First-principles data

With N12, we obtain for a neutral germanium-on-iron antisite defect in YFeGe₂ in R3̄m, #166 (32-atom host supercell) (remark: not the ground state) a density of states within about 0.4 eV of the Fermi level of 0.755 states/eV per atom, a spin polarisation near the Fermi level of -20.96 %, a net spin moment of the cell of 5.537 μB and a largest spin moment on one atom of 1.325 μB. With HSE06, we obtain for the neutral magnesium vacancy in MgSc₂HfN₄ in P2/m, #10 (32-atom host supercell) a calculated widest gap near the Fermi level of 0.661 eV and a calculated gap between filled and empty levels of 0.000 eV. Calculations on an arsenic-for-sulfur substitution in ordered Na₀.₅Li₀.₅HS in C2, #5 (1-in-8 replacement) with DD-RSH-CAM (remark: doubtful: the result may have an error that comes from the set-up or the analysis) yield a largest spin moment on one atom of 0.100 μB. Calculations on Cd3Se2Te in I-4m2 with EV93 yield a calculated band gap of 1.1 eV. Calculations on the (100) face of Ti₃Zr₂C₂N₃ in C2/m, #12 (13.5 Å thick layer) with vdW-DF-cx yield a work function of 3.5 eV. Calculations on a tin-for-magnesium substitution (next to 2 Ga, 8 Mg and 2 Zn) in Mg₆ZnGa in Fmmm, #69 (1-in-24 replacement) with SG4 yield a density of states within about 0.4 eV of the Fermi level of 0.392 states/eV per atom. With PBEsol, we obtain for Mn₈Co₃NiAl₄ in P4̄3m, #215 (remark: doubtful) a volume of 11 Å³/atom. Calculations on a barium-for-strontium substitution (9-fold site) in SrGe₂ in Pnma, #62 (1-in-8 replacement) with HSE06 (remark: doubtful: it includes the strain energy of another functional's geometry) yield a substitution energy of 0.0 eV. Calculations on the (10-10) surface of SrCaF2 in R-3m (11.8 Å film) with r2SCAN+SOC yield a work function of 2.7 eV. Calculations on a phosphorus-for-oxygen substitution (site 3 of 3) in K₂LiBO₃ in P1, #1 (1-in-18 replacement) with BLYP (remark: doubtful: it includes the strain energy of another functional's geometry) yield a substitution energy of 5.5 eV. Calculations on Co₂NiAl₃ in Cmmm, #65 with r2SCAN yield a volume of 12 Å³/atom. Calculations on KGeO₆I in P312, #149 with r2SCAN+rVV10 (remark: doubtful) yield a hole mass (harmonic mean over directions) of 4.763 m_e. With PBEsol, we obtain for the (112̄0) face of Pb₄SnS₂Se₃ in R3̄m, #166 (6.4 Å thick layer) an ionization potential of 4.1 eV. Calculations on a neutral P vacancy in Ag3PSe4 in P-43n (32-atom cell, from the pure elements) with SevenNet-0 (machine-learned potential) (remark: doubtful: the cell's symmetry or starting geometry may have kept it from a lower structure) yield a formation energy of 2.0 eV. Calculations on PtPS in P2₁3, #198 with PBEsol yield a density of states within about 0.4 eV of the Fermi level of 0.475 states/eV per atom. Calculations on the (010) face of IrBiP in P2₁/c, #14 (9.4 Å thick layer) with r2SCAN yield a mean distance to the nearest neighbour of 2.414 Å, a distance between the film's outermost nuclei of 8.176 Å and a shortest distance between two atoms of 2.223 Å. With AM05, we obtain for the neutral phosphorus self-interstitial in ordered In₀.₄Ga₀.₆P₀.₈As₀.₂ in Imm2, #44 (30-atom host supercell, chemical potentials taken from the elemental phases) (remark: doubtful: it includes the strain energy of another functional's geometry) a formation energy of 2.6 eV. Calculations on the neutral gallium vacancy (2-fold site) in CrGa₃ in P4₂/mnm, #136 (32-atom host supercell) with LDA (remark: doubtful: the moment doesn't fit the electron count, so bands are partly filled on this k-mesh) yield a net spin moment of the cell of 1.124 μB and a largest spin moment on one atom of 0.620 μB. Calculations on the neutral platinum vacancy (site 5 of 5) in VPt₁₄Ni in P4/mmm, #123 (32-atom host supercell, chemical potentials taken from the elemental phases) with r2SCAN (remark: doubtful) yield a formation energy of 1.1 eV. Calculations on a neutral S-on-Se antisite (next to 4 Zn) in Mg2Zn4S3Se3 in Cm (48-atom cell) with HSE06 yield a mean outward shift of the defect site's first shell of neighbours of -0.087 Å and a largest shift of a host atom of 0.092 Å. Calculations on the (100) face of CdZn₂Te₃ in Cmc2₁, #36 (6.6 Å thick layer) with GW (G0W0@r2SCAN) yield a calculated smallest direct gap of 3.966 eV. With PBEsol, we obtain for ordered ZnGeSb₀.₅As₁.₅ in C2, #5 a mean distance from As to its 4 nearest neighbours of 2.455 Å and a mean distance from Sb to its 4 nearest neighbours of 2.606 Å. With PET-OMat-S (machine-learned potential), we obtain for the (100) face of Pu₂Rh₂In in P4/mbm, #127 (11.1 Å thick layer) a surface energy of 1.2 J/m2. With AM05, we obtain for a gold-for-germanium substitution in GeS₂ in I4̄2d, #122 (1-in-10 replacement) a net spin moment of the cell of 1 μB and a largest spin moment on one atom of 0.171 μB. With HSE06, we obtain for Sc₅SbTe₄ in I4/m, #87 a calculated band gap of 0.0 eV. Calculations on a sheet of hexagonal ZnIn₂S₄ in P6₃mc, #186 (2 ML) with LDA (remark: doubtful) yield a work function of 7.1 eV. With r2SCAN, we obtain for VPt₄S₃Se₇ in Cm, #8 (remark: doubtful: it includes the strain energy of another functional's geometry) a formation energy of -0.5 eV/atom. With r2SCAN, we obtain for HfMo₃S₄Te₂Se₂ in Cm, #8 a volume of 22 Å³/atom. With HSE06, we obtain for TaMn2Si in Fm-3m a density of states within about 0.4 eV of the Fermi level of 0.454 states/eV per atom, a spin polarisation near the Fermi level of -99.90 % and a largest spin moment on one atom of 0.779 μB. Calculations on I substituting for Te in SbGaS2Te in Cc (1 in 6) with r2SCAN yield a net spin moment of the cell of 0.998 μB and a largest spin moment on one atom of 0.278 μB. Calculations on the (110) surface of Ti6C5 in C2/m (8.7 Å film) with r2SCAN yield a surface energy of 2.9 J/m2. Calculations on Ge substituting for Al in ScAlTa2O8 in P2/m (1 in 4) with PBEsol yield a calculated widest gap near the Fermi level of 2.223 eV and a calculated gap between filled and empty levels of 0.000 eV.